Computed values

the gas-phase dissociation In(OAc)3 → In(OAc)2 + OAc
functional: r²SCAN-D4//ωB97X-D3(BJ)
remark: not checked against measurements
BDE at 0 K: 3.78 eV

the gas-phase dissociation WF5(NHMe) → WF5 + NHMe
functional: r²SCAN-D4//ωB97X-D3(BJ)
remark: not checked against measurements
BDE at 0 K: 3.43 eV

the gas-phase dissociation VCl3(NMe2) → VCl3 + NMe2
functional: PBE0-D3(BJ)//ωB97X-D3(BJ)
remark: not checked against measurements
BDE at 0 K: 2.66 eV

reaction Fe(NO)(g) → Fe(g) + NO(g)
functional: ωB97M-V//ωB97X-D3(BJ)
remark: not checked against measurements; a ground state's spin is unsure; spin-contaminated
BDE at 0 K: 0.79 eV

gas-phase dissociation ZnEt(NEt2) → Zn(NEt2) + C2H5
functional: r²SCAN-D4//ωB97X-D3(BJ)
remark: not checked against measurements
BDE at 0 K: 2.78 eV

the gas-phase dissociation Te(iPr) → Te + iPr
functional: PBE0-D3(BJ)//ωB97X-D3(BJ)
remark: not checked against measurements; a structure keeps a stray imaginary mode
BDE at 0 K: 2.06 eV

gas-phase dissociation SnH2(NHMe2) → SnH2 + HNMe2
functional: r²SCAN-D4//ωB97X-D3(BJ)
remark: not checked against measurements
BDE at 0 K: 1.12 eV

gas-phase dissociation NEt3 → CH3CH2N(CH2CH2)CH2CH3 + H, parent molecule: triethylamine
functional: ωB97M-V//ωB97X-D3(BJ)
remark: not checked against measurements
BDE at 0 K: 4.27 eV

the gas-phase dissociation NiCl2 → NiCl + Cl
functional: CCSD(T)//ωB97X-D3(BJ)
remark: not checked against measurements
BDE at 0 K: 3.92 eV

gas-phase dissociation OiPr → iPr + O, parent molecule: isopropoxyl radical
functional: CCSD(T)//ωB97X-D3(BJ)
remark: not checked against measurements
BDE at 0 K: 3.86 eV

gas-phase dissociation NHEt → MeCH=NH + H, parent molecule: ethylaminyl radical
functional: B2GP-PLYP-D3(BJ)//ωB97X-D3(BJ)
remark: not checked against measurements
BDE at 0 K: 1.08 eV

gas-phase dissociation SiMe2Br → SiMeBr + CH3
functional: ωB97M-V//ωB97X-D3(BJ)
remark: not checked against measurements
BDE at 0 K: 2.28 eV